isolated slab with 8 metal-atom layers built from bulk P42/nmc Hf0.5Zr0.5O2 in the (112) orientation, indexed with a = 3.6 Å, b = 3.6 Å, c = 5.2 Å, Hf and Zr on alternating planes, each surface with 1 × (2 F in place of one O) per 37 Å² by HSE06 on r²SCAN+rVV10 geometries (remark: not checked against measurements; it may have no barrier to the lower form; rough, as the bare film leaves this phase; only metastable) → energy change from the bare film (per O replaced by 2 F, taking up HF and giving off H2O, negative if favorable) -2.728 eV